Computed values

DFT (PBE) run on Al3AsSb2 (P3m1), +3% shear strain between [0001] and [1-100] finished: energy relative to the unstrained cell = 2.301 meV/atom, shear stress = 0.872 GPa
DFT (PBE) run on Pb₆OTe₅ (C2/m), +2.4% biaxial strain in the (001) plane, other dimensions held finished: energy relative to the unstrained cell = 5.024 meV/atom, mean in-plane stress, positive in tension = 0.933 GPa
rSCAN run on Zn₂Cd₃MgTe₆ (P3m1) finished: computed band gap = 1.35 eV
DFT-LDA run on Sn₂TiZr (Pmn2₁), -2.25% biaxial strain in the (010) plane, other dimensions held finished: energy relative to the unstrained cell = 17.36 meV/atom, mean in-plane stress, positive in tension = -6.354 GPa
HSE06@PBE run on Ga4SSe2Te3, sheet finished: computed smallest direct gap = 0.771 eV
WC run on gallium(II) telluride, sheet (remark: without LO-TO splitting) finished: highest zone-center phonon = 289 cm-1
PET-MAD-S 1.6 (machine-learned potential) run on Mg5ZnO6 (C2/m), +1% biaxial strain in the (001) plane finished: volume = 9.5 Å³/atom
DFT (PBEsol) run on AlRuLa₂O₆ (P4/mmm), at 1.5 GPa finished: density of states within about 0.2 eV of the Fermi level = 0.348 states/eV per atom, spin polarisation near the Fermi level = -5.56 %
DFT (PBEsol) run on TiSnPb₂O₆ (P4mm) finished: formation energy = -1.94 eV/atom
DFT (PBEsol) run on Mn3PO7 (R3m) finished: magnetic moment = 1.09 μB/atom
PET-MAD-S 1.6 (machine-learned potential) run on HfSi₄C₅ (R3m) finished: lowest optical phonon at the zone centre (negative if imaginary) = 54.43 cm⁻¹
PET-OMat-S (machine-learned potential) run on ZnHg₅SSe₅ (Pm) (remark: without LO-TO splitting) finished: highest zone-center phonon = 234 cm-1